When the reaction HfF4* + Si* → HfF3* + SiF* on Si-terminated HfSi(210) (axes b < c < a) is calculated with rev-vdW-DF2 (remark: this method missed its lab check; the saddle is only one stage's, and another may be higher; the barrier may be too low, as DFT didn't follow the whole path; DFT didn't follow the whole path), the activation barrier from reactants adsorbed at infinite separation is 1.21 eV.
We ran r2SCAN+rVV10 on the band of the wag of CH2 bonded to C and N (mixed with the umbrella of CH3 bonded to C; 2 modes per cell) at the reacting site after the step O-H* + SiMe3(NEt2) → O-SiMe2(NEt2)* + CH4 on amorphous SiO2 with 4.1 OH per nm² (1.5 nm² cell) (remark: one small patch, and a learned potential made the glass; the product may have lower forms) and found that its contribution of the assigned motion to the band is 52 %.
When an O atom (bonded to 4 Zn; 2.57 Å from the defect) at an O vacancy holding one H (charge -1; as H on metal; the missing O was bonded to 2 In and 2 Zn; nearest metals Zn at 2.0 Å, In at 2.0 Å, Zn at 2.2 Å, In at 2.4 Å and Zn at 3.1 Å) in amorphous In-Ga-Zn oxide (In:Ga:Zn = 5:1:6) is calculated with LAK on r2SCAN geometries (remark: such values missed their lab check; a learned potential made the glass; it may ionize in a larger cell; metals trap two of the electrons, and in HSE06 such forms are almost never as stable as charge +1), the C_Q(¹⁷O) is -2.14 MHz.
We ran rev-vdW-DF2 on an ordered monolayer of the carboxylic acid C13H10O2 (R-COOH → RCOO* + ½ H2, R = biphenyl-4-yl) on bare Ta(110) surface (surface density 5.21 molecules per nm², 2 in each cell) (remark: a carboxylate has bent over, and binds through its carbon too) and found that its mean number of surface anchoring bonds is 7.5 per molecule, its mean bonding distance between oxygen in the molecule and tantalum in the surface is 2.25 angstrom and its mean bonding distance between carbon in the molecule and tantalum in the surface is 2.44 angstrom.
When a W dopant on an In site complexed with a Mg dopant on a Zn site in InGaZnO4 [P2/m] (Ga and Zn ordered in rows, charge +1, spin 1, on the In site with 6 O at a mean 2.19 Å, about C1 symmetry, nucleus: In with 6 O at 2.15 to 2.23 Å, 3.32 Å from the atom with the most spin) is calculated with PBEsol on HSE06 geometries (remark: sensitive to the k-mesh), the ¹¹⁵In nuclear quadrupole coupling constant is 143 MHz and the Voronoi spin population of the atom is 0.029 electrons.
When SiH2Cl adsorbed on Si-terminated MnP-type RhSi(011) (axes b < a < c) precovered with 4.4 PF3 per nm² (1.58 nm² cell) is calculated with rev-vdW-DF2, the nearest-neighbour Si_ads–Rh_surf distance is 2.32 angstrom, the nearest-neighbour Cl_ads–Si_surf distance is 2.38 angstrom, the maximum Si-H bond length within the adsorbate is 1.49 angstrom and the intramolecular Si–Cl bond length of the adsorbed species is 2.24 angstrom.
When Mo(NH3)(CO)6* dissociation to Mo(CO)6* + NH3* on β-Mo2N(001) (Mo/N termination) is calculated with harmonic transition-state theory on optB88-vdW//rev-vdW-DF2 (remark: the same calculation in rev-vdW-DF2 missed its lab check on barriers; the program warned about an electronic state; only an estimate, as no saddle converged), the log10(k_rev/s⁻¹) at 300 °C, per site at unit coverages is -9.5.
When an O atom (bonded to 2 Ga and 1 Zn; 2.62 Å from the defect) at an O vacancy holding one H (charge -1; as H on metal; the missing O was bonded to 3 Ga; nearest metals Ga at 1.2 Å, Ga at 1.8 Å, Ga at 2.8 Å, Ga at 2.9 Å and Zn at 3.5 Å) in a-GaZnO (Ga:Zn = 2:1) is calculated with HSE06 on r2SCAN geometries (remark: such values missed their lab check; a learned potential made the glass; metals trap two of the electrons), the C_Q(¹⁷O) is 5.49 MHz.
When an O atom (bonded to 1 Ga and 2 Zn; 3.64 Å from the defect) at interstitial H (charge -1; as H on metal; nearest metals Zn at 1.7 Å, Zn at 1.7 Å, Ga at 2.9 Å, Zn at 3.2 Å and Zn at 3.2 Å) in a-GaZnO (Ga:Zn = 1:5) is calculated with HSE06 on r2SCAN geometries (remark: such values missed their lab check; a learned potential made the glass; usually not the lowest form at this charge), the C_Q(¹⁷O) is 4.94 MHz.
We ran optB86b-vdW on r2SCAN geometries on vacancy-mediated Zr diffusion in Ni2Al3 [P-3m1] (Ni sublattice, paired with V_Ni, rich limits at the elemental references or the onset of spontaneous vacancy formation, other compounds not considered) (remark: the same calculation in r2SCAN missed its lab check; an upper bound; diffusion in real samples may be far faster) and found that its activation energy of diffusion with equilibrium vacancies, Ni-rich is 3.77 eV and its activation energy of diffusion with equilibrium vacancies, Al-rich is 2.23 eV.
We ran HSE06-D3(BJ)//r2SCAN+rVV10 on the reaction La* + 3 F* + 3 Hacnac(g) → La vacancy + La(acnac)3(g) + 3 HF(g) (acnac = 4-iminopent-2-en-2-olate) at a top La atom (originally bonded to 9 F) on LaF3(0001) (1.33 nm² cell) (remark: r2SCAN+rVV10 missed its lab check on which materials etch) and found that its overall ΔE per removed atom is 6.19 eV.
When MoBr4 adsorbed on Si-terminated Mo3Si(110) precovered with 7.4 Br per nm² (1.35 nm² cell) is calculated with optB88-vdW//rev-vdW-DF2 (remark: the same calculation in rev-vdW-DF2 missed its lab check on clean surfaces; it may split as it lands; it binds differently on the clean surface), the change in adsorption energy relative to the clean surface (positive = weaker binding) is 2.91 eV.